{"compound": "Sr₂Ag₂ZrSe₃S₂", "space_group": "C2/m", "method": "r²SCAN", "electron effective mass [electron masses]": 0.51}
{"compound": "Sn₂Pt₃S₂Se₈", "space_group": "P3m1", "method": "OFR2", "density of states within about 0.4 eV of the Fermi level [states/eV per atom]": 0.138}
{"compound": "Nb₃WSi₂C₆", "space_group": "P3m1", "system": "point defect Ta_Nb (site 1 of 3), on 1 of 9 sublattice sites", "method": "LDA", "density of states within about 0.4 eV of the Fermi level [states/eV per atom]": 0.452}
{"compound": "CuNO₃", "space_group": "R-3c", "method": "r²SCAN", "theoretical widest gap near the Fermi level [eV]": 0.434, "theoretical gap between filled and empty levels [eV]": 0.434}
{"compound": "K₂Na₂HgAs₂", "space_group": "R-3m", "system": "(0001) surface plane, 9.4 Å thick film", "method": "r²SCAN", "surface energy [J/m²]": 0.14}
{"compound": "Zr₈CO₃", "space_group": "C2/m", "system": "neutral point defect Cᵢ, 36-atom host supercell, chemical potentials taken from the elemental phases", "method": "GGA-PBEsol", "formation energy [eV]": -1.70}
{"compound": "YTlSSe", "space_group": "P6₃mc", "system": "(11-20) surface plane, 8.0 Å thick film", "method": "HISS", "theoretical smallest direct gap [eV]": 2.924}
{"compound": "PdAu₂Sn₂", "space_group": "C2/c", "method": "GGA-PBEsol", "remark": "doubtful", "density of states within about 0.2 eV of the Fermi level [states/eV per atom]": 0.348}
{"compound": "TaNbCo2", "space_group": "P21/m", "system": "(010) surface, 3.9 Å film", "method": "r²SCAN", "density of states within about 0.2 eV of the Fermi level [states/eV per atom]": 1.049}
{"compound": "MnFe4Ni", "space_group": "Amm2", "method": "PET-OMat-S (machine-learned potential)", "lowest optical phonon at the zone centre (negative if imaginary) [cm⁻¹]": 113.0}
{"compound": "La₂PdAgGe₂", "space_group": "P-6m2", "system": "neutral point defect Nᵢ, calculated in a cell of 24 atoms", "method": "SCAN+rVV10", "density of states within about 0.4 eV of the Fermi level [states/eV per atom]": 0.547}
{"compound": "SnO₂", "space_group": "Pnma", "system": "(100) surface plane, 9.2 Å thick film", "method": "HSE06", "mean distance to the nearest neighbour [Å]": 2.011, "distance between the film's outermost nuclei [Å]": 8.384, "shortest distance between two atoms [Å]": 1.973}
{"compound": "PdAu2", "space_group": "R-3m", "system": "(11-20) surface, 8.5 Å film", "method": "AM05", "remark": "doubtful: it includes the strain energy of another functional's geometry", "surface energy [J/m²]": 1.61}
{"compound": "InSiTe3", "space_group": "C2/m", "method": "rVV10", "volume [Å³ per atom]": 32.7}
{"compound": "InSn5GaBi", "space_group": "P4/mmm", "method": "GGA-PBEsol", "reflectance at 589 nm [%]": 87.06, "refractive index at 589 nm": 1.619, "extinction coefficient at 589 nm": 6.569, "refractive index at 193 nm": 0.180, "extinction coefficient at 193 nm": 2.098}
{"compound": "YScInN₃", "space_group": "P2/m", "system": "point defect P_N (next to 3 In, 1 Sc and 2 Y), on 1 of 12 sublattice sites", "method": "GGA-PBEsol", "substitution energy [eV]": 2.28}
{"compound": "CsAuS", "space_group": "Cmcm", "system": "(100) surface plane, 10.4 Å thick film", "method": "MS2", "electron affinity [eV]": 1.96}
{"compound": "Nb₂Mo₃WCr₂N₄", "space_group": "I4mm", "method": "SCAN+rVV10", "remark": "doubtful: it includes the strain energy of another functional's geometry", "formation energy [eV per atom]": -0.66}
{"compound": "Cd₃Hg₂Zn₂S₇", "space_group": "R3m", "method": "HSE06", "formation energy [eV per atom]": -0.66}
{"compound": "VCo₂NiSi₅", "space_group": "P3m1", "system": "(11-20) surface plane, 7.5 Å thick film", "method": "GGA-PBEsol", "work function [eV]": 4.82}
{"compound": "Au3In3BiSb2", "space_group": "P3m1", "method": "MS-B86bl", "remark": "doubtful: it includes the strain energy of another functional's geometry", "formation energy [eV per atom]": -0.15}
{"compound": "Mo3Te4", "space_group": "R-3", "system": "Ti substituting for Mo, 1 in 12", "method": "r2SCAN+rVV10", "substitution energy [eV]": -0.77}
{"compound": "CoPd₃Ni₃", "space_group": "R3m", "method": "GGA-PBEsol", "lattice constant a [Å]": 2.618, "lattice constant c [Å]": 43.89, "density [g/cm³]": 10.60, "mean distance to the nearest neighbour [Å]": 2.523, "shortest distance between two atoms [Å]": 2.425}
{"compound": "ZrTiW₂Si₈", "space_group": "C222", "system": "neutral point defect Ti_Si (next to 5 Si, 1 Ti, 3 W and 1 Zr), 24-atom host supercell, chemical potentials taken from the elemental phases", "method": "AM05", "remark": "doubtful: it includes the strain energy of another functional's geometry", "formation energy [eV]": 0.80}
{"compound": "Ca6TiO8", "space_group": "Fm-3m", "method": "HSE06", "lattice constant a [Å]": 9.435}
{"compound": "MnCo2As2", "space_group": "P-3m1", "method": "r²SCAN", "volume [Å³ per atom]": 14.8}
{"compound": "RbK₄F₅", "space_group": "C2/m", "system": "(010) surface plane, 7.6 Å thick film", "method": "r2SCAN+D4", "surface energy [J/m²]": 0.47}
{"compound": "BaNiAuP", "space_group": "P4/nmm", "system": "(101) surface plane, 7.3 Å thick film", "method": "r²SCAN", "mean distance to the nearest neighbour [Å]": 2.579, "distance between the film's outermost nuclei [Å]": 6.116, "shortest distance between two atoms [Å]": 2.143}
{"compound": "Rb₂PdBr₄Cl₂", "space_group": "I4/mmm", "method": "r2SCAN+rVV10", "theoretical smallest direct gap [eV]": 0.631}
{"compound": "Ni4CuSe8", "space_group": "F-43m", "method": "SevenNet-0 (machine-learned potential)", "formation energy [eV per atom]": -0.26}
{"compound": "PdAuSb₂", "space_group": "P-3m1", "method": "MACE-MPA-0 (machine-learned potential)", "bulk modulus [GPa]": 85}
{"compound": "TiCuGeSi", "space_group": "P4/nmm", "method": "GGA-PBEsol", "density of states within about 0.4 eV of the Fermi level [states/eV per atom]": 0.454}